First-principles data

Mg2LaSr (P4/mmm); r2SCAN; dip position in the reflection spectrum 450 nm; reflectivity at the dip 49 %